Simulation summary

V2AlC (P63/mmc), Ir migration by the vacancy mechanism, on Al's site, paired with a vacancy of Al; DFT-r2SCAN (remark: this method missed its lab check); activation energy of diffusion at a fixed vacancy concentration 1.17 eV
MoC (P-6m2), vacancy-mediated W diffusion, substitutional on the Mo site, paired with V_Mo; RPBE on r2SCAN geometries (remark: the same calculation in r2SCAN missed its lab check); activation energy of diffusion at a fixed vacancy concentration 3.30 eV
RhAl (Pm-3m), Fe migration by the vacancy mechanism, on Al's site, paired with a vacancy of Al; DFT-r2SCAN (remark: this method missed its lab check); activation energy of diffusion at a fixed vacancy concentration 2.60 eV
RuSi (Pm-3m), vacancy-mediated K diffusion, substitutional on the Si site, paired with V_Si; optB86b-vdW on r2SCAN geometries (remark: the same calculation in r2SCAN missed its lab check; may not be converged with the cell's size); activation energy of diffusion at a fixed vacancy concentration 1.85 eV
TiAl3 (I4/mmm), vacancy-mediated Y diffusion, substitutional on the Al site, paired with V_Al; PBEsol on r2SCAN geometries (remark: the same calculation in r2SCAN missed its lab check); activation energy of diffusion at a fixed vacancy concentration 0.96 eV
Ni3Si (Pm-3m), vacancy-mediated Os diffusion, substitutional on the Ni site, paired with V_Ni; RPBE on r2SCAN geometries (remark: the same calculation in r2SCAN missed its lab check); activation energy of diffusion at a fixed vacancy concentration 1.09 eV
Ta2AlC (P6_3/mmc), vacancy-mediated Au diffusion, substitutional on the Al site, paired with V_Al; DFT-r2SCAN (remark: this method missed its lab check); activation energy of diffusion at a fixed vacancy concentration 0.74 eV
IrAl (Pm-3m), vacancy-mediated Zn diffusion, substitutional on the Ir site, paired with V_Ir; RPBE on r2SCAN geometries (remark: the same calculation in r2SCAN missed its lab check; an upper bound); activation energy of diffusion at a fixed vacancy concentration 4.28 eV
NbN (P-6m2), Ta migration by the vacancy mechanism, on Nb's site, paired with a vacancy of Nb; RPBE on r2SCAN geometries (remark: the same calculation in r2SCAN missed its lab check); activation energy of diffusion at a fixed vacancy concentration 2.99 eV
Ta2N (P-31m), Zn migration by the vacancy mechanism, on Ta's site, paired with a vacancy of Ta; DFT-r2SCAN (remark: this method missed its lab check); activation energy of diffusion at a fixed vacancy concentration 3.38 eV
Ni2Al3 (P-3m1), vacancy-mediated Au diffusion, substitutional on the Ni site, paired with V_Ni; RPBE on r2SCAN geometries (remark: the same calculation in r2SCAN missed its lab check; the whole cell distorts, so it may depend on the cell's size; an upper bound); activation energy of diffusion at a fixed vacancy concentration 2.41 eV
TaN (P-6m2), vacancy-mediated Sn diffusion, substitutional on the N site, paired with V_N; RPBE on r2SCAN geometries (remark: the same calculation in r2SCAN missed its lab check; may not be converged with the cell's size; a structure wasn't relaxed in its final electronic state); activation energy of diffusion at a fixed vacancy concentration 3.55 eV
CoSi2 (Fm-3m), vacancy-mediated Rh diffusion, substitutional on the Co site, paired with V_Co; DFT-r2SCAN (remark: this method missed its lab check; an upper bound); activation energy of diffusion at a fixed vacancy concentration 2.45 eV
NiSi2 (Fm-3m), vacancy-mediated Y diffusion, substitutional on the Ni site, paired with V_Ni; optB86b-vdW on r2SCAN geometries (remark: the same calculation in r2SCAN missed its lab check); activation energy of diffusion at a fixed vacancy concentration 0.53 eV
NbC (Fm-3m), vacancy-mediated Si diffusion, substitutional on the Nb site, paired with V_Nb; optB86b-vdW on r2SCAN geometries (remark: the same calculation in r2SCAN missed its lab check); activation energy of diffusion at a fixed vacancy concentration 3.94 eV
TaC (Fm-3m), Sb migration by the vacancy mechanism, on Ta's site, paired with a vacancy of Ta; PBEsol on r2SCAN geometries (remark: the same calculation in r2SCAN missed its lab check); activation energy of diffusion at a fixed vacancy concentration 5.30 eV